{"compound": "amorphous In-Ga-Zn oxide (In:Ga:Zn = 1:2:1)", "system": "O atom (neighbours Ga at 1.84 Å (which has 4 O), In at 2.14 Å (4 O), In at 2.26 Å (5 O)), defect-free, quenched sample 2, 1 eV broadening, energy scale calibrated to ZnO's measured peak", "method": "r²SCAN with a full core hole", "remark": "not checked against measurements; a learned potential made the glass", "peak absorption cross section at the oxygen K edge (1st peak out of 2) [Mb]": 1.05, "O K-edge XANES peak height (absolute cross section, 2nd of 2 peaks) [Mb]": 1.03}
{"compound": "amorphous InGaZnO4 of low density (4.75 g/cm³)", "system": "O atom (neighbours Zn at 1.97 Å (which has 4 O), In at 2.03 Å (4 O), In at 2.15 Å (6 O)), defect-free, quenched sample 3, 1 eV broadening, energy scale calibrated to ZnO's measured peak", "method": "r²SCAN with a full core hole", "remark": "not checked against measurements; a learned potential made the glass", "peak absorption cross section at the oxygen K edge (1st peak out of 3) [Mb]": 0.83, "O K-edge XANES peak height (absolute cross section, 2nd of 3 peaks) [Mb]": 0.79, "σ_abs at the 3rd of 3 O K-edge peaks [Mb]": 0.37}
{"compound": "amorphous InGaZnO_x (In/Ga/Zn molar ratio 10/1/1)", "system": "O atom (neighbours Zn at 2.02 Å (which has 5 O), In at 2.12 Å (5 O), In at 2.19 Å (6 O), In at 2.23 Å (6 O); 2.54 Å from the defect) at an O vacancy (charge 0; the missing O was bonded to 4 In; nearest metals In at 1.7 Å, In at 2.3 Å, In at 2.6 Å, In at 2.7 Å and Ga at 3.4 Å), 1 eV broadening applied, energy calibrant: measured ZnO peak", "method": "r²SCAN with half a core hole", "remark": "not checked against measurements; a learned potential made the glass; it may ionize in a larger cell", "peak absorption cross section at the oxygen K edge (1st peak out of 2) [Mb]": 1.03, "O K-edge XANES peak height (absolute cross section, 2nd of 2 peaks) [Mb]": 0.81}
{"compound": "amorphous InGaZnO_x (In/Ga/Zn molar ratio 1/1/4)", "system": "O atom (neighbours Ga at 1.84 Å (which has 4 O), Zn at 1.91 Å (4 O), Zn at 1.94 Å (4 O)), no defects, quench #4, broadening = 1 eV, energy calibrated to expt. ZnO peak", "method": "LAK with a full core hole on r²SCAN geometries", "remark": "not checked against measurements; a learned potential made the glass", "peak absorption cross section at the oxygen K edge (1st peak out of 2) [Mb]": 0.89, "O K-edge XANES peak height (absolute cross section, 2nd of 2 peaks) [Mb]": 1.21}
{"compound": "amorphous In-Ga oxide (In:Ga = 1:1)", "system": "O atom (neighbours Ga at 1.85 Å (which has 5 O), In at 2.02 Å (6 O), In at 2.22 Å (6 O)), defect-free, quenched sample 2, 1 eV broadening, energy scale calibrated to ZnO's measured peak", "method": "LAK with a full core hole on r²SCAN geometries", "remark": "not checked against measurements; a learned potential made the glass", "peak absorption cross section at the oxygen K edge (1st peak out of 5) [Mb]": 0.68, "O K-edge XANES peak height (absolute cross section, 2nd of 5 peaks) [Mb]": 0.91, "σ_abs at the 3rd of 5 O K-edge peaks [Mb]": 0.57, "photoabsorption cross-section σ at O K-edge peak 4 of 5 [Mb]": 0.77, "photoabsorption cross-section σ at O K-edge peak 5 of 5 [Mb]": 0.39}